r2SCAN on HSE06 geometries gives C on O's site next to Si on Hf's site in monoclinic HfO2 (P21/c) (charge +1, spin 1/2, on the O site with 4 Hf at a mean 2.20 Å, about C1 symmetry, nucleus: Hf with 7 O at 2.01 to 2.37 Å, 3.37 Å from the atom with the most spin) (remark: this charge is never the stable one; the isotropic part lacks core polarization) an isotropic hyperfine coupling constant of ¹⁷⁷Hf of 10.8 MHz and a ¹⁷⁷Hf anisotropic hyperfine parameter b (A∥ = a + 2b) of 1.49 MHz.